Simulation summary

formula, space group, theory, result
Mo3Si5C8, "P3m1, trigonal", PET-MAD-S 1.6 (machine-learned potential), elastic constant C44 82.41 GPa; Poisson's ratio (Hill average) 0.277; longitudinal speed of sound in a polycrystal 8.599 km/s; transverse speed of sound in a polycrystal 4.773 km/s; elastic Debye temperature 706.5 K
SnSi9, I-4, PET-OMat-S (machine-learned potential), elastic constant C44 64.94 GPa; Poisson's ratio (Hill average) 0.226; Vickers hardness (empirical estimate) 8.093 GPa; longitudinal speed of sound in a polycrystal 7.282 km/s; transverse speed of sound in a polycrystal 4.335 km/s; elastic Debye temperature 512.8 K